Computed values

## NiFe(1 0 0) in P4/nmm, No. 129, d_slab = 7.3 Å
PBEsol results
density of states within about 0.2 eV of the Fermi level: 1.136 states/eV per atom
spin polarisation near the Fermi level: -59.94 %
largest spin moment on one atom: 2.788 μB

## TiWMoAl in F-43m
r2SCAN results
density of states within about 0.2 eV of the Fermi level: 1.062 states/eV per atom
mean Fermi velocity: 2.581 10⁵ m/s

## ordered W₀.₅Mo₀.₅(1 0 0) in P4/nmm, No. 129, d_slab = 6.7 Å
LDA results
density of states within about 0.2 eV of the Fermi level: 0.869 states/eV per atom

## Zr₄CoPd(1 0 1) in P4/mcc, No. 124, d_slab = 8.2 Å
r2SCAN results
density of states within about 0.2 eV of the Fermi level: 1.038 states/eV per atom

## HfNb2Sb in Cmcm, (001) surface, 7.1 Å film
HSE06 results
density of states within about 0.2 eV of the Fermi level: 0.635 states/eV per atom

## Au₃Ag₂In(0 0 1) in P2/m, No. 10, d_slab = 12.8 Å
HSE06 results
remark: doubtful: the k-mesh, or the interpolation on it, may be too coarse
density of states within about 0.2 eV of the Fermi level: 0.220 states/eV per atom

## HfAsP(1 0 0) in P4/nmm, No. 129, d_slab = 14.3 Å
r²SCAN+SOC results
density of states within about 0.2 eV of the Fermi level: 0.301 states/eV per atom

## CrZn₄, (110) surface slab, t_film ≈ 13 Å, surface ∥ parent {210}_cubic, outermost Zn → Cd
HSE06 results
density of states within about 0.2 eV of the Fermi level: 0.260 states/eV per atom
spin polarisation near the Fermi level: -2.92 %

## ZrAuGa, (110) surface slab, thickness of about 13 Å, with substitution of the outermost Ga by In
LDA results
density of states within about 0.2 eV of the Fermi level: 0.649 states/eV per atom

## InGa2Sn in P4/nmm, (100) surface, 4.9 Å film
HSE06 results
remark: doubtful
density of states within about 0.2 eV of the Fermi level: 0.470 states/eV per atom

## VP4 in C2/c
r²SCAN+rVV10 results
density of states within about 0.2 eV of the Fermi level: 0.453 states/eV per atom

## Ta2WMo in P4mm, (110) surface, 6.8 Å film
r2SCAN results
density of states within about 0.2 eV of the Fermi level: 0.968 states/eV per atom